DFT results

[GGA-PBEsol] tungsten dioxide (WO₂), isolated sheet: calculated lowest direct bandgap = 1.954 eV